First-principles data

NiSi2, (111) film, about 12 Å thick, with V for the outermost Si / PBEsol / mean NN distance 2.299 Å / thickness excluding van der Waals radii 10.84 Å / dNN between a substituted site and the rest of the film 2.358 Å
CdHgZnSe3(11-20) surface (P3m1, #156), slab thickness = 4.2 Å / PBEsol / mean NN distance 2.473 Å / film thickness measured between the outermost atomic centers 2.745 Å / minimum atomic pair distance r_min 2.368 Å
Sr2ZrTiO6 (I4/m), (100) surface, 11.2 Å film / PBEsol / mean NN distance 2.040 Å / film thickness measured between the outermost atomic centers 10.38 Å / minimum atomic pair distance r_min 1.760 Å
VNbS4(1 0 0) surface (Cmmm, #65), slab thickness = 4.1 Å / PBEsol / mean NN distance 2.326 Å / film thickness measured between the outermost atomic centers 3.226 Å / minimum atomic pair distance r_min 2.278 Å
YSc2N3(0 1 0) surface (Immm, #71), slab thickness = 4.7 Å / PBE / mean NN distance 2.169 Å / film thickness measured between the outermost atomic centers 2.574 Å / minimum atomic pair distance r_min 2.115 Å
AlSb (aluminum antimonide), (1 1 0)-oriented surface, slab thickness = 8.8 Å / PBE / mean NN distance 2.677 Å / film thickness measured between the outermost atomic centers 7.173 Å / minimum atomic pair distance r_min 2.666 Å
PtGe2 (platinum digermanide) (Pnnm, #58), (0 1 0)-oriented surface, slab thickness = 6.2 Å / PBEsol / mean NN distance 2.467 Å / film thickness measured between the outermost atomic centers 4.641 Å / minimum atomic pair distance r_min 2.463 Å
omega-phase titanium(0001) surface, slab thickness = 14.9 Å / PBEsol / mean NN distance 2.637 Å / film thickness measured between the outermost atomic centers 13.69 Å / minimum atomic pair distance r_min 2.607 Å
Li2IrReO6(11-20) surface (R-3, #148), slab thickness = 7.7 Å / PBE / mean NN distance 1.886 Å / film thickness measured between the outermost atomic centers 7.805 Å / minimum atomic pair distance r_min 1.742 Å
GaTeCl (Pnnm), sheet, 3 layers / PBE+D3(BJ) / mean NN distance 2.352 Å / thickness excluding van der Waals radii 19.56 Å / average interlayer spacing 7.188 Å
Ge2STe (Cm), (010) surface, 8.1 Å film / PBE / mean NN distance 2.528 Å / film thickness measured between the outermost atomic centers 6.387 Å / minimum atomic pair distance r_min 2.389 Å
Sb2S3 (antimony trisulfide) (C2/m, #12), two-dimensional (2D) nanosheet, thickness 1 layer / PBE+D3(BJ) / mean NN distance 2.503 Å / thickness excluding van der Waals radii 6.652 Å / length of lattice vector a 3.785 Å / cell parameter along the b axis 13.94 Å
SrPd2As2(1 0 0) surface (I4/mmm, #139), slab thickness = 6.5 Å / PBEsol / mean NN distance 2.606 Å / film thickness measured between the outermost atomic centers 4.675 Å / minimum atomic pair distance r_min 2.434 Å
ordered TiGe0.5Si1.5(1 0 0) surface (C2, #5), slab thickness = 6.3 Å / PBEsol / mean NN distance 2.538 Å / film thickness measured between the outermost atomic centers 4.427 Å / minimum atomic pair distance r_min 2.504 Å
Ag2NiSn, (100) surface slab, thickness: approx. 9 Å, indexing: ordered cell, substitution: Cu for outermost Ni / PBEsol / mean NN distance 2.758 Å / thickness excluding van der Waals radii 7.141 Å / dNN between a substituted site and the rest of the film 2.720 Å
CrB-type calcium monosilicide(0 0 1) surface, slab thickness = 5.8 Å / PBE / mean NN distance 2.745 Å / film thickness measured between the outermost atomic centers 4.173 Å / minimum atomic pair distance r_min 2.375 Å
In3AlP4 (Cm), (010) surface, 8.3 Å film / PBE / mean NN distance 2.458 Å / film thickness measured between the outermost atomic centers 6.889 Å / minimum atomic pair distance r_min 2.343 Å
TiO2 (titanium dioxide), (110) surface slab, around 12 angstroms thick, outermost oxygen swapped out for sulfur / PBEsol / mean NN distance 1.944 Å / thickness excluding van der Waals radii 12.00 Å / dNN between a substituted site and the rest of the film 2.245 Å
Bi3SbSe3Te3 (Pm, #6), two-dimensional (2D) nanosheet, number of layers: 2 / PBE+D3(BJ) / mean NN distance 2.916 Å / thickness excluding van der Waals radii 17.61 Å / average interlayer spacing 9.960 Å
NiGa2Se4(1 0 1) surface (I-42m, #121), slab thickness = 4.9 Å / PBE / mean NN distance 2.359 Å / film thickness measured between the outermost atomic centers 3.834 Å / minimum atomic pair distance r_min 2.321 Å
ordered GaTe0.5Se0.5 (R3m, #160), two-dimensional (2D) nanosheet, number of layers: 3 / PBE+D3(BJ) / mean NN distance 2.518 Å / thickness excluding van der Waals radii 21.19 Å / average interlayer spacing 8.139 Å
CaZn2As2(10-11) surface (P-3m1, #164), slab thickness = 6.4 Å / PBE / mean NN distance 2.546 Å / film thickness measured between the outermost atomic centers 6.264 Å / minimum atomic pair distance r_min 2.418 Å
monazite-type strontium chromate(0 0 1) surface, slab thickness = 3.4 Å / PBEsol (remark: doubtful) / mean NN distance 1.781 Å / film thickness measured between the outermost atomic centers 3.166 Å / minimum atomic pair distance r_min 1.626 Å
FeNiB, (010) film, about 8 Å thick ({100} on the underlying tetragonal axes), with Co for the outermost Fe / PBEsol / mean NN distance 2.025 Å / thickness excluding van der Waals radii 6.395 Å / dNN between a substituted site and the rest of the film 1.942 Å
fluorite-type PtAl2 (Fm-3m), (111) surface, 13.6 Å film / PBEsol / mean NN distance 2.521 Å / film thickness measured between the outermost atomic centers 11.33 Å / minimum atomic pair distance r_min 2.482 Å
MoP (molybdenum phosphide) (P-6m2, #187), (11-20)-oriented surface, slab thickness = 8.1 Å / PBE / mean NN distance 2.422 Å / film thickness measured between the outermost atomic centers 6.751 Å / minimum atomic pair distance r_min 2.390 Å
WReMoS6, two-dimensional (2D) nanosheet / PBEsol / mean NN distance 2.386 Å / thickness excluding van der Waals radii 3.142 Å / length of lattice vector a 5.418 Å / Mo–neighbour distance averaged over the 6 closest atoms 2.401 Å / Re–neighbour distance averaged over the 6 closest atoms 2.381 Å
TiGeSi(1 1 0) surface (F222, #22), slab thickness = 4.2 Å / PBEsol / mean NN distance 2.502 Å / film thickness measured between the outermost atomic centers 3.229 Å / minimum atomic pair distance r_min 2.496 Å
WGeSi (I4mm), (110) surface, 11.6 Å film / PBE / mean NN distance 2.567 Å / film thickness measured between the outermost atomic centers 9.719 Å / minimum atomic pair distance r_min 2.496 Å
half-Heusler TiPtGe (F-43m), (110) surface, 6.3 Å film / PBEsol / mean NN distance 2.509 Å / film thickness measured between the outermost atomic centers 4.298 Å / minimum atomic pair distance r_min 2.469 Å
ordered InTe0.5Se0.5, two-dimensional (2D) nanosheet / PBE / mean NN distance 2.741 Å / thickness excluding van der Waals radii 3.872 Å / length of lattice vector a 6.058 Å / cell parameter along the b axis 8.482 Å / Se–neighbour distance averaged over the 3 closest atoms 2.706 Å / Te–neighbour distance averaged over the 3 closest atoms 2.899 Å
rock-salt scandium nitride(0 0 1) surface, slab thickness = 9.0 Å / PBE / mean NN distance 2.194 Å / film thickness measured between the outermost atomic centers 6.677 Å / minimum atomic pair distance r_min 2.183 Å